Computed values

Ru(CH2CHCHCH2)(PhEt) adsorbed on Ru(0001) precovered with 7.5 NH per nm², 1.59 nm² cell, PhEt: ethylbenzene by rev-vdW-DF2 => minimum Ru(ads)-Ru(surf) bond distance 2.52 Å, shortest interfacial C–Ru bond, adsorbate C to surface Ru 2.18 Å, longest intra-adsorbate Ru-C bond length 2.21 Å, longest C-C bond length in the adsorbate 1.54 Å